Simulation summary

## La3Te4 (space group I-43d), I substituting for Te, 1 in 16
optPBE-vdW results
density of states N(E) averaged over approximately EF ± 0.4 eV: 0.924 states/eV per atom

## trigonal yttrium aluminum nitride Y9Al3N2 (space group P-3m1, #164), neutral V_{Y} (13-fold site), cell size N_atoms = 28
HSE06 results
density of states N(E) averaged over approximately EF ± 0.4 eV: 0.515 states/eV per atom

## orthorhombic Sr4Cu3NiGe2Si2 (space group Fmm2, #42)
PBEsol results
density of states N(E) averaged over approximately EF ± 0.4 eV: 0.575 states/eV per atom

## rhombohedral iridium palladium arsenide IrPd3As8 (space group R-3, #148)
HSE06 results
density of states N(E) averaged over approximately EF ± 0.4 eV: 0.256 states/eV per atom

## tetragonal ScIn intermetallic (space group P4/mmm, #123), neutral V_{In}, cell size N_atoms = 32
r²SCAN results
density of states N(E) averaged over approximately EF ± 0.4 eV: 0.858 states/eV per atom

## cubic strontium copper oxide SrCu3O4 (space group Pm-3n, #223), Sb_{Cu}, on 1 of 12 sublattice sites
BEEF-vdW results
density of states N(E) averaged over approximately EF ± 0.4 eV: 0.431 states/eV per atom

## trigonal zirconium sulfide Zr2S3 (space group P-31c, #163)
LDA results
density of states N(E) averaged over approximately EF ± 0.4 eV: 0.467 states/eV per atom

## γ-molybdenum monocarbide
HSEsol results
density of states N(E) averaged over approximately EF ± 0.4 eV: 0.162 states/eV per atom

## trigonal AgCu3Al2 intermetallic (space group P3m1, #156)
r2SCAN+SOC results
density of states N(E) averaged over approximately EF ± 0.4 eV: 0.281 states/eV per atom

## La4IrPdTe2 (space group P2/m), neutral Ir vacancy, 32-atom cell
r²SCAN results
density of states N(E) averaged over approximately EF ± 0.4 eV: 0.695 states/eV per atom

## monoclinic Co3Ag2Al3 intermetallic (space group C2, #5)
HSE06 results
density of states N(E) averaged over approximately EF ± 0.4 eV: 0.257 states/eV per atom
spin polarization near the Fermi level: -9.60 %
largest local spin magnetic moment μ_spin: 1.905 Bohr magnetons

## delta-Al3Ni2
mBEEF results
density of states N(E) averaged over approximately EF ± 0.4 eV: 0.272 states/eV per atom

## cubic holmium dodecaboride (HoB12) (space group Fm-3m, #225)
PBEsol results
density of states N(E) averaged over approximately EF ± 0.4 eV: 0.685 states/eV per atom
spin polarization near the Fermi level: -90.43 %
largest local spin magnetic moment μ_spin: 3.630 Bohr magnetons

## tetragonal calcium copper zinc germanide Ca2Cu4ZnGe3 (space group P-4m2, #115), neutral Zn_{Cu} (site 2 of 3), cell size N_atoms = 30
HSE06 results
density of states N(E) averaged over approximately EF ± 0.4 eV: 0.322 states/eV per atom

## tetragonal copper monoxide (CuO) (space group P4_2/mmc, #131), P_{O}, x_P = 5%
PBEsol results
density of states N(E) averaged over approximately EF ± 0.4 eV: 0.513 states/eV per atom

## cubic barium magnesium oxide Ba3MgO (space group Pm-3m, #221)
rev-vdW-DF2 results
density of states N(E) averaged over approximately EF ± 0.4 eV: 0.857 states/eV per atom

## tetragonal RuRh2Pt intermetallic (space group I4/mmm, #139), Zn_{Pt}, x_Zn = 20%
BEEF-vdW results
density of states N(E) averaged over approximately EF ± 0.4 eV: 1.217 states/eV per atom

## triclinic Ti8FeCo3In4 intermetallic (space group P1, #1)
r²SCAN results
density of states N(E) averaged over approximately EF ± 0.4 eV: 0.807 states/eV per atom
energy of mixing ΔE_mix (reference states: Ti2CoIn and Ti2FeIn, both in space group C2/m): 3.430 meV per atom

## tetragonal neptunium palladium silicide NpPd2Si2 (space group I4/mmm, #139)
PBEsol+SOC results
remark: not the ground state
density of states N(E) averaged over approximately EF ± 0.4 eV: 1.436 states/eV per atom
largest local spin magnetic moment μ_spin: 3.092 Bohr magnetons
magnitude of the largest atomic orbital magnetic moment: 3.138 Bohr magnetons

## monoclinic Ca2Mg3Au2Ga intermetallic (space group Cm, #8)
r²SCAN results
density of states N(E) averaged over approximately EF ± 0.4 eV: 0.452 states/eV per atom

## rhombohedral aluminum hafnium zirconium carbide Al4Hf2ZrC6 (space group R3m, #160), N_{C} (site 2 of 6), on 1 of 24 sublattice sites
r2SCAN+SOC results
density of states N(E) averaged over approximately EF ± 0.4 eV: 0.092 states/eV per atom

## trigonal strontium indium oxide Sr9In3O2 (space group P-3m1, #164), Ca_{Sr} (12-fold site), on 1 of 18 sublattice sites
PBEsol results
density of states N(E) averaged over approximately EF ± 0.4 eV: 0.778 states/eV per atom

## tetragonal ordered Hf0.5Ti0.5CuGe2 (space group P4mm, #99), Zr_{Ti}, on 1 of 4 sublattice sites
PBEsol results
density of states N(E) averaged over approximately EF ± 0.4 eV: 0.401 states/eV per atom

## YNi2SiP (space group I4mm)
PBEsol results
density of states N(E) averaged over approximately EF ± 0.4 eV: 0.481 states/eV per atom

## trigonal ordered Hf0.75Zr0.25S1.75Te0.25 (space group P3m1, #156), Ta_{Zr}, on 1 of 4 sublattice sites
r2SCAN+D3(BJ) results
density of states N(E) averaged over approximately EF ± 0.4 eV: 0.214 states/eV per atom

## tetragonal titanium molybdenum nitride Ti2Mo2N3 (space group I4/mmm, #139), neutral V_{N} (next to 2 Mo and 4 Ti), cell size N_atoms = 35
r2SCAN+SOC results
density of states N(E) averaged over approximately EF ± 0.4 eV: 0.407 states/eV per atom

## tetragonal lanthanum bismuth telluride La4Bi3Te (space group I4/mmm, #139)
rVV10 results
density of states N(E) averaged over approximately EF ± 0.4 eV: 0.381 states/eV per atom

## monoclinic silver copper oxide AgCu2O4 (space group C2/c, #15)
LDA results
density of states N(E) averaged over approximately EF ± 0.4 eV: 0.429 states/eV per atom

## Zr4Co7Ge6 (space group Im-3m), Sr substituting for Zr, 1 in 8
LDA results
density of states N(E) averaged over approximately EF ± 0.4 eV: 0.542 states/eV per atom

## trigonal gold indium antimonide AuInSb (space group P3m1, #156), neutral V_{In}, cell size N_atoms = 27
mBEEF results
density of states N(E) averaged over approximately EF ± 0.4 eV: 0.490 states/eV per atom

## orthorhombic Nb13Rh3 intermetallic (space group Amm2, #38)
r²SCAN results
density of states N(E) averaged over approximately EF ± 0.4 eV: 0.799 states/eV per atom

## orthorhombic Mg6Ga5Al intermetallic (space group Immm, #71), neutral V_{Ga} (site 3 of 3), cell size N_atoms = 36
PBEsol results
density of states N(E) averaged over approximately EF ± 0.4 eV: 0.379 states/eV per atom